triclinic MgZn3CdTe5 [P1, No. 1]
functional: HSE
remark: doubtful: it includes the strain energy of another functional's geometry
energy relative to the composition-weighted average of MgZn4Te5 and MgCd4Te5 in their I-4 forms: 2.319 meV atom⁻¹

triclinic MgZnCd3Te5 [P1, No. 1]
functional: LDA
remark: doubtful: it includes the strain energy of another functional's geometry
energy relative to the composition-weighted average of MgZn4Te5 and MgCd4Te5 in their I-4 forms: 0.911 meV atom⁻¹